DFT results

crystal & theory & remark & result \\
\hline
Cm InGa3N4(010) [wurtzite (11-20)] on Cmc21 Ca3Ti2O7(100), fit 2 & r2SCAN+rVV10 & - & work of separation W$_{sep}$ 2.37 J/m2; minimum atom–atom distance between film and substrate 2.02 Å; interface dipole 3.21 eV \\
Ag$_3$Sn(001) with a Pd$_2$Ge(11$\bar{2}$1) overlayer & r2SCAN+rVV10 & - & work of separation W$_{sep}$ 2.03 J/m2; minimum atom–atom distance between film and substrate 2.71 Å; Φ(Pd$_2$Ge) − Φ(Ag$_3$Sn) 0.575 eV \\
gadolinium vanadate (110) with a lithium sulfide (111) overlayer & r2SCAN+rVV10 & - & work of separation W$_{sep}$ 0.429 J/m2; minimum atom–atom distance between film and substrate 1.92 Å; interface dipole -0.632 eV \\
Fm-3m Cu(110) on P213 FeSi(110) & r2SCAN+rVV10 & this method failed a lab check: work of separation & work of separation W$_{sep}$ 3.67 J/m2 \\
Cd(0001) on CaO(110) (rock salt structure) & r2SCAN+rVV10 & this method failed a lab check: a work of adhesion's change between two substrates & work of separation W$_{sep}$ 1.17 J/m2; adhesion work (no more than twice the surface energy of the metal) 0.919 J/m2; equilibrium wetting angle θ$_{eq}$ 0 ° \\
Fd-3m HfMo2(111) on Fd-3m HfW2(111) & r2SCAN+rVV10 & - & work of separation W$_{sep}$ 7.21 J/m2; minimum atom–atom distance between film and substrate 2.67 Å; Φ(HfMo$_2$) − Φ(HfW$_2$) -1.43 eV \\
P63/mmc MoS2(0001) on 6H SiC(0001)B & r2SCAN+rVV10 & - & work of separation W$_{sep}$ 0.707 J/m2; minimum atom–atom distance between film and substrate 2.27 Å; interface dipole -0.181 eV \\
CoPt(101) with an YAg(111) overlayer & r2SCAN+rVV10 & - & work of separation W$_{sep}$ 3.38 J/m2; minimum atom–atom distance between film and substrate 2.71 Å; Φ(YAg) − Φ(CoPt) -2.35 eV \\